First-principles data

Task: estimate the DFT-r2SCAN result for a neutral Al vacancy in Ca13Al14 (space group C2/m) (site 8j at 0.16 0.37 0.58, Al-rich).
Answer: E_f 0.99 eV

Task: estimate the DFT-r2SCAN result for a (10-11)-oriented surface of ordered Hf0.25Zr0.75Ru (space group R-3m, #166) (terminated by a half layer of Zr, with Ru, Zr, Ru and Hf beneath).
Answer: specific surface energy 2.63 J m-2

Task: estimate the r2SCAN+U result for the (011) surface of LaNiO2(O2) (space group P-1) (ending in O over LaNi and, on the other side, ending in O over O).
Answer: average surface energy 0.73 J m-2 and azimuthally averaged mean surface stress (tensile > 0) 0.0 N/m

Q: What does DFT-r2SCAN give for a (211)-oriented surface of A15 Mo3Ge (space group Pm-3n, #223) (Mo-terminated, with MoGe beneath)?
A: The specific surface energy is 2.55 J m-2.

Task: estimate the r2SCAN+rVV10 result for the (001) surface of C8H40N4O16P4 (space group P21/c) (ending in H (out of HO) over H, C (out of CH2O), 2 H, H (out of HN), half a plane of C, N (out of HN), 2 H, H2O (out of CH2O), O, O (out of HO) and O).
Answer: isotropic surface stress f (tensile positive) 0.0 N/m

Q: What does DFT-HSE06 give for V on Ta's site in AgCu2TaSe4 (space group P-42m)?
A: The charge-state transition level (0/-) referenced to the VBM is 1.38 eV and the charge-state transition level (0/-) under the CBM is 0.93 eV.

Q: What does DFT-r2SCAN give for a (01-12)-oriented surface of Ba3 Ga2 O8 Zr1 (space group P-3m1, #164) (terminated by O (out of BaO2), with BaO and Ga beneath, from the bulk band edges)?
A: The electron affinity χ is 0.98 eV.

Task: estimate the HSE06 on a learned potential's paths result for interstitial Zn (Zn_{i}) diffusion in ordered Cd0.5Zn0.5Se (space group R3m, #160) (ion charge: 2, path: the easiest).
Answer: migration barrier 0.72 eV

Task: estimate the r2SCAN+rVV10 with HSE06 band edges result for antisite Hf on the Ti sublattice (Hf_{Ti}) in Hf2 S6 Ti1 (space group C2/m, #12) (in the growth that favours it most) (remark: Its formation energy is below zero at every Fermi level, so either the crystal takes up this defect in bulk, or a competing phase that would limit it isn't listed).
Answer: formation energy (charge 0, Fermi level at VBM) -0.14 eV

Q: What does DFT-r2SCAN give for a (041)-oriented surface of Cs2 Li1 O4 V1 (space group Cmc2_1, #36) (Cs-terminated, with O, CsLi, 2 O, Li and V beneath, from the bulk band edges)?
A: The electron affinity χ is -0.03 eV.

Task: estimate the DFT-r2SCAN result for a (111)-oriented surface of Ga1 Sc1 Y1 Zn1 (space group F-43m, #216) (Y-terminated, with Ga beneath and, on the other side, Zn-terminated, with Sc beneath).
Answer: average surface energy 1.36 J m-2 and azimuthally averaged mean surface stress (tensile > 0) 1.5 N/m

Q: What does DFT-r2SCAN give for a (10-10)-oriented surface of In1 Mg2 N1 (space group P6_3/mmc, #194) (terminated by In (out of Mg2In), with 2 Mg (out of Mg2In) and 2 N beneath)?
A: The specific surface energy is 0.81 J m-2.

Task: estimate the r2SCAN with HSE06 band edges result for N vacancy in MgGeN2 (space group Cm) (site 2a at 0.44 0 0.8) (remark: further charges may be stable).
Answer: free-to-bound emission linewidth at room temperature (hole capture in charge state 0) 0.49 eV

Q: What does DFT-r2SCAN give for a (100)-oriented surface of La2 Mg1 Pt2 Zn3 (space group Cm, #8) (terminated by a half layer of La, with MgZn beneath)?
A: The vacuum work function is 3.04 eV.

Task: estimate the r2SCAN+rVV10 with HSE06 band edges result for antisite Al on the Hg sublattice (Al_{Hg}) in Ag1 Al1 Hg2 Te4 (space group I-42m, #121) (in the growth that favours it most).
Answer: formation energy (charge +1, Fermi level at VBM) -0.36 eV and formation energy (charge 0, Fermi level at VBM) 0.61 eV

Q: What does DFT-HSE06 give for a (10-1)-oriented surface of As1 H4 N1 O2 (space group P2_1/c, #14) (HAs-terminated, with HO2 beneath, from the bulk band edges)?
A: The IP is 5.74 eV.

Task: estimate the DFT-HSE06 result for the (110) surface of cubic La2O3 (space group Ia-3) (ending in La4O6 over LaO2, from the bulk band edges).
Answer: IP 5.02 eV

Q: What does DFT-r2SCAN give for the (010) surface of Y4In2O (space group P21/m) (ending in 2 Y over Y2In2O)?
A: The vacuum work function is 2.60 eV.

Q: What does DFT-r2SCAN give for a (110)-oriented surface of fcc Fe (space group Fm-3m, #225) (Fe-terminated, with Fe beneath)?
A: The local moment on the iron atoms nearest the surface is 3.13 μB.

Task: estimate the DFT-r2SCAN result for the (0001) surface of AgCuAl2O4 (space group P-6m2) (ending in half a plane of Ag over O).
Answer: vacuum work function 3.75 eV

Q: What does r2SCAN+rVV10 with HSE06 band edges give for antisite S on the Se sublattice (S_{Se}) in Ag2 S2 Se1 Sn1 (space group Cmc2_1, #36) (in the growth that favours it most)?
A: The formation energy ΔEf with the Fermi level at the center of the bandgap is 0.06 eV.

Task: estimate the r2SCAN+rVV10 result for a (100)-oriented surface of ordered Mg0.25Cd0.75Te (space group P-43m, #215) (terminated by a half layer of Cd, with 2 Te beneath).
Answer: calculated surface band gap 1.63 eV

Q: What does DFT-HSE06 give for a (010)-oriented surface of Ag2 F8 Ir1 Pd1 (space group P-1, #2) (Ag-terminated, with F beneath, from the bulk band edges)?
A: The electron affinity χ is 5.71 eV.

Task: estimate the DFT-r2SCAN result for a (001)-oriented surface of Ag1 Cu2 P1 S4 (space group I-42m, #121) (terminated by a half layer of Cu, with 2 S beneath, from the bulk band edges).
Answer: IP 5.07 eV